When Ga$_4$Al$_4$ON$_7$ (Cm) (closely spaced dopants) is calculated with SCAN+rVV10 (remark: doubtful: it includes the strain energy of another functional's geometry), the E$_{int}$ of the pair (< 0 for attraction) is 0.381 eV.
When MgCd$_7$Se$_4$Te$_4$ (Cm) (closely spaced dopants) is calculated with r2SCAN meta-GGA (remark: doubtful: the cells may differ in a second way, such as a distortion that only some of them made, so their differences needn't come from the stated change), the E$_{int}$ of the pair (< 0 for attraction) is -0.223 eV.
We ran r2SCAN+SOC on CaNb$_{11}$Au$_4$ (C2) (intermediate defect pair) (remark: doubtful: it includes the strain energy of another functional's geometry) and found that its E$_{int}$ of the pair (< 0 for attraction) is -0.114 eV.
When Fe$_7$PdB$_4$ (Imma) (intermediate defect pair) is calculated with HSEsol (remark: doubtful: it includes the strain energy of another functional's geometry), the E$_{int}$ of the pair (< 0 for attraction) is -0.131 eV.